Within rev-vdW-DF2, Al(hfac)(CH3) adsorbed on Al/Cu-terminated θ-CuAl2(101) (hfac: hexafluoroacetylacetonate) is found to have a longest oxygen-carbon bond length in the adsorbate of 1.45 angstrom, a longest carbon-carbon bond length in the adsorbate of 1.53 angstrom and a longest carbon-fluorine bond length in the adsorbate of 1.36 angstrom.